First-principles data

[DFT (r2SCAN)] N_O in a-Ga2O3, charge +1, as N bonded to an O, with O bonded to Ga at 1.88 Å, Ga at 2.11 Å, and N bonded to Ga at 1.96 Å, Ga at 1.98 Å, Ga at 2.05 Å (remark: a learned potential made the glass): O–N bond distance = 1.505 angstrom, largest harmonic vibrational wavenumber with only the defect atoms free to move = 840 cm^-1, QTAIM charge of that O atom = -0.89 e, QTAIM charge of that N atom = -0.95 e
[PBEsol (partly with r²SCAN force constants) + T-matrix and Boltzmann transport] C in No. 227, substitutional magnesium, charge state +1, 3 unpaired electrons, free-carrier scattering neglected (remark: the same calculation in r2SCAN missed its lab check on dopants that give free carriers; leaves out scattering by the defect's spin or reorientation; rough, as it's largely extrapolated to long waves; from a small supercell, whose images affect the defect strongly): phonon heat conductivity for 1 × 10²¹ defects per cubic centimeter at room temperature = 189 W/mK
[CCSD(T)//ωB97X-D3(BJ)] gaseous GaH3(PMe3), name: trihydrido(trimethylphosphine)gallium (remark: not checked against measurements; the ion is at best metastable; a dipole-bound anion wouldn't show in this basis): adiabatic EA (anion relaxes to weakly associated fragments) = -0.41 eV
[DFT (r2SCAN)] diamond cubic Si in Fd-3m, interstitial C next to interstitial C, charge -1, C2h symmetry, local vibrational mode: the 4th highest of 5: ¹²C→¹³C isotope shift of the harmonic frequency with both defect C atoms substituted = -19.5 cm^-1, Δω_harm (²⁸Si→³⁰Si, one Si at 1.81 Å from defect C) = -4.5 cm^-1
[r²SCAN on r²SCAN+rVV10 geometries] hydroxyl-terminated α-Al2O3(0001) at a bridging OH coverage of 15.3 nm⁻², surface O atom (bonded to H and 2 Al, and to Ga of the adsorbate; donating 2 H bonds to O; level with the adsorbate-free surface's top heavy atom) beside intact adsorbed GaF3, adsorbed at an areal density of 0.73/nm²: Bader effective charge of oxygen in the ground state = -1.45 e, QTAIM charge of O in the presence of the core hole, including the hole's charge = -0.92 e
[transition-state theory on optB88-vdW//r²SCAN+rVV10] amorphous TiO2 with 4.1 OH per nm², bis(ethylcyclopentadienyl)ruthenium adsorbed on a full inhibitor layer of acetic acid (bound by AcOH + OH* → C2H3O2* + H2O; 4.1 per nm²), less one molecule per cell,, 1.46 nm² cell, gas at 10 Pa (remark: not checked against measurements; one patch of a glass that a learned potential made; with estimated vibrations): log10 θ_mol,eq (fractional, non-reactive) at 250 °C = -1.8
[PBEsol on rescaled r²SCAN geometries] RuSi in No. 221, brittle cleavage parallel to the (111) crystallographic plane, complementary Ru- and Si-terminated surfaces, initial interplanar distance 0.84 Å at the cleavage plane (remark: not checked against measurements): relaxed cleavage energy (sum over both faces, 1×1 cell) = 4.72 J/m2, unrelaxed cleavage energy (total for both faces) = 5.28 J/m2, σ_max of the rigid traction–separation curve (estimated at the r²SCAN peak position) = 33.4 GPa
[DFT (LDA)] ZrO2 (polar orthorhombic Pca2₁) doped with Mn on 6.25% of the cation sublattice and charge-balanced by vacancies on 3.12% of O sites, zero external stress, one Zr30Mn2O62 SQS supercell, one domain, index 1 for the long axis and 3 for the polar axis, pointing along P relative to fluorite (remark: not checked against measurements): e33 = -1.50 C/m2, e31 = -0.93 C/m2, e32 = -1.64 C/m2, e15 = -0.11 C/m2, e24 = 0.69 C/m2
[detailed balance with unit sticking on rev-vdW-DF2] MoOBr2(ads) on hex. MoSi2(10-11) (Si-term.) (remark: this method missed its lab check on binding energies): log10 of the desorption rate constant in s⁻¹ at 200 °C = -27.5, log10 of the desorption rate constant in s⁻¹ at 300 °C = -19.4, log10 of the desorption rate constant in s⁻¹ at 400 °C = -13.8
[PBEsol on r²SCAN geometries] interstitial Mo solute atom in hydrogen-containing amorphous silicon nitride (SiN:H, 20% H), averaged over the lowest-energy site in each cell (remark: not checked against measurements; the glass is a bond-switching model; this method may prefer other sites; the guest binds to a flaw of the glass in some cells): E(3+/2+) - E_VBM = 0.23 eV
[LDA on PBEsol geometries] TaC in Fm-3m, randomly placed Ti atoms on Ta sites, 2.9 per 100 lattice sites, or 6% of the Ta sites: electronic density of states at the Fermi energy, N(E_F) = 0.31 states/(eV atom)
[r²SCAN+rVV10] a-Si3N4 with 4.3 NH2/nm² and 4.3 NH/nm², reaction Ru(tmm)(CO)3 → Ru(tmm)(CO)2* + CO (Ru(tmm)(CO)3 = tricarbonyl(trimethylenemethane)ruthenium) at a full inhibitor layer of CF3COOH (bound by CF3COOH + NH2* → C2O2F3* + NH3; 3.4 per nm²), cell footprint 1.16 nm² (remark: one patch of a glass that a learned potential made; the slab has a lower form): partial charge of the reacting N atom at the transition state from Bader analysis = -1.96 e, partial charge of the reacting Ru atom at the transition state from Bader analysis = 0.84 e, partial charge of the reacting C atom at the transition state from Bader analysis = 1.12 e
[r²SCAN-D4/SMD//B3LYP-D4] HF2⁻-induced Si–O scission of SiF3-OSi(NH2)3 (SiON cluster model) in water, 3 additional explicit water molecules, 1 M etchant, associative mechanism (remark: this method missed its lab check): Gibbs energy of the seventh transition state relative to the separated reactants (Si-O breaks, 25 °C) = -19.3 kJ/mol, product-complex free energy at 25 °C, referenced to the free reactants = -63.1 kJ mol⁻¹
[transition-state theory on optB88-vdW//r²SCAN+rVV10] a-HfO2 (6.7 OH/nm²), reaction Hf(NEtMe)4 → HfC12H32N4(H)* (in which the surface's O-H bond parts, with what it took from the surface in brackets; Hf(NEtMe)4 = tetrakis(ethylmethylamido)hafnium) at a full inhibitor layer of aniline (bound by aniline + OH* → C6H6N* + H2O; 4.2 per nm²), in-plane cell area 1.19 nm², pressure of the gas 10 Pa (remark: not checked against measurements; a product has no bond to the surface, and might desorb; a surface atom is drawn up, over an unknown barrier; an unconfirmed saddle; crowded by its periodic images; one patch of a glass that a learned potential made; the product can fall back, so it assumes a further step that takes 1 s; with estimated vibrations): log10(r_net / s⁻¹) per site at 150 °C, competing reactions neglected = -25.9, log10(r_net / s⁻¹) per site at 250 °C, competing reactions neglected = -24.8, log10(r_net / s⁻¹) per site at 350 °C, competing reactions neglected = -24.1
[ωB97M-V//ωB97X-D3(BJ)] gas-phase oxidative addition of SiH2Cl2 to Rh(acac) to give Rh(SiH2Cl)(acac)Cl, acac: acetylacetonate (remark: this method missed its lab check on activation energies; a ground state's spin is unsure): relative enthalpy ΔH of the singlet TS in step 2 of 2 at 298 K (separated reactants as zero) = -135.5 kJ mol⁻¹
[hybrid DFT (HSE06)] YCu2Si2 in No. 139 (remark: not checked against measurements): S_F, summed over both spins = 18.6 Å⁻², mean Fermi velocity v_F = 9.51 ×10⁵ m/s, electronic density of states at the Fermi energy, N(E_F) = 0.203 states/(eV atom)